DFT results

PBEsol predicts that In3AlN3As [Pm] has a N(E) within ~0.4 eV of EF of 0.152 states/eV per atom.
rev-vdW-DF2 predicts that RhPt2 [I4/mmm] has a N(E) within ~0.4 eV of EF of 1.619 states/eV per atom.
r2SCAN gives a neutral Zr vacancy (site 2 of 2) in HfZr3V2N6 [P-1] (24-atom cell) a N(E) within ~0.4 eV of EF of 0.265 states/eV per atom, a spin polarisation of the electronic states near the Fermi level of 29.19 %, a net spin magnetic moment per cell of 7.932 μB and a maximum atom-resolved spin moment of 1.744 μB.
PBEsol gives a Cr substitutional on vanadium (Cr_V) in V2W [I4/mmm] (1/18 substitution) a N(E) within ~0.4 eV of EF of 1.119 states/eV per atom.
r2SCAN gives Fe6GeSi [P4/mmm] a N(E) within ~0.4 eV of EF of 0.472 states/eV per atom, a spin polarisation of the electronic states near the Fermi level of -6.71 % and a maximum atom-resolved spin moment of 2.716 μB.
r2SCAN gives a neutral vacant Al site (VAl) (next to 2 Ag and 10 Al) in Ag2CuAl4 [Imm2] (calculated in a cell of 35 atoms) a N(E) within ~0.4 eV of EF of 0.316 states/eV per atom.
rev-vdW-DF2 predicts that a Sn substitutional on Nb (SnNb) in a sheet of PdNb2Te6 (1/6 substitution) has a N(E) within ~0.4 eV of EF of 0.403 states/eV per atom.
vdW-DF-cx predicts that an O substitutional on F (OF) in SrCaF2 [R-3m] (doped with 25% oxygen) (remark: doubtful: the average over energy may be far from the value at the Fermi level itself, and can even change the other way) has a N(E) within ~0.4 eV of EF of 0.262 states/eV per atom.